Calculated properties

DFT (r2SCAN) run on ZrTaNb2N4 (Pmm2) finished: density of states within about 0.2 eV of the Fermi level = 0.350 states/eV per atom